First-principles data

With r2SCAN+rVV10, we obtain for amorphous Al68Mg23B9 oxynitride with 9% N (remark: a learned potential made the glass) a harmonic heat capacity (500 K) of 1.05 J/(g K) and a harmonic heat capacity (600 K) of 1.10 J/(g K).

Calculations on amorphous Co62B29C9 with r2SCAN (remark: a learned potential made the glass) yield a harmonic heat capacity (500 K) of 0.560 J/(g K) and a harmonic heat capacity (600 K) of 0.576 J/(g K).

Calculations on non-crystalline C67H33 (2.654 g/cc) with r2SCAN+rVV10 (remark: a learned potential made the glass; the glass is under strong stress) yield a harmonic heat capacity (500 K) of 1.44 J/(g K) and a harmonic heat capacity (600 K) of 1.69 J/(g K).

Calculations on a-Fe55Ta10B35 with r2SCAN (remark: a learned potential made the glass) yield a harmonic heat capacity (100 K) of 0.178 J/(g K), a harmonic heat capacity (150 K) of 0.260 J/(g K), a harmonic heat capacity (200 K) of 0.316 J/(g K), a harmonic heat capacity (250 K) of 0.354 J/(g K), a harmonic heat capacity (300 K) of 0.381 J/(g K) and a harmonic heat capacity (400 K) of 0.414 J/(g K).

Calculations on non-crystalline 73SiO2·27CaO with r2SCAN+rVV10 (remark: a learned potential made the glass) yield a harmonic heat capacity (500 K) of 0.934 J/(g K) and a harmonic heat capacity (600 K) of 0.988 J/(g K).

Calculations on non-crystalline Ge20Te58S22 with r2SCAN+rVV10 (remark: a learned potential made the glass) yield a harmonic heat capacity (100 K) of 0.187 J/(g K), a harmonic heat capacity (150 K) of 0.217 J/(g K), a harmonic heat capacity (200 K) of 0.232 J/(g K), a harmonic heat capacity (250 K) of 0.241 J/(g K), a harmonic heat capacity (300 K) of 0.247 J/(g K) and a harmonic heat capacity (400 K) of 0.253 J/(g K).

With r2SCAN+rVV10, we obtain for non-crystalline 50Ta2O5·35Nb2O5·15La2O3 (remark: a learned potential made the glass) a harmonic heat capacity (500 K) of 0.407 J/(g K) and a harmonic heat capacity (600 K) of 0.421 J/(g K).

With r2SCAN+rVV10, we obtain for non-crystalline 57.9SnO2·32.8ZnO·9.3In2O3 (remark: a learned potential made the glass) a harmonic heat capacity (500 K) of 0.459 J/(g K) and a harmonic heat capacity (600 K) of 0.474 J/(g K).

With r2SCAN+rVV10, we obtain for non-crystalline Sr20Ti20O60 (remark: a learned potential made the glass) a harmonic heat capacity (500 K) of 0.611 J/(g K) and a harmonic heat capacity (600 K) of 0.630 J/(g K).

Calculations on non-crystalline 55.9SiO2·32.4CaO·11.7B2O3 with r2SCAN+rVV10 (remark: a learned potential made the glass) yield a harmonic heat capacity (500 K) of 0.965 J/(g K) and a harmonic heat capacity (600 K) of 1.02 J/(g K).

With r2SCAN+rVV10, we obtain for amorphous Ge55Ta45 oxide (remark: a learned potential made the glass) a harmonic heat capacity (500 K) of 0.443 J/(g K) and a harmonic heat capacity (600 K) of 0.461 J/(g K).

Calculations on non-crystalline As19Te81 with r2SCAN+rVV10 (remark: a learned potential made the glass) yield a harmonic heat capacity (100 K) of 0.176 J/(g K), a harmonic heat capacity (150 K) of 0.194 J/(g K), a harmonic heat capacity (200 K) of 0.201 J/(g K), a harmonic heat capacity (250 K) of 0.205 J/(g K), a harmonic heat capacity (300 K) of 0.207 J/(g K) and a harmonic heat capacity (400 K) of 0.209 J/(g K).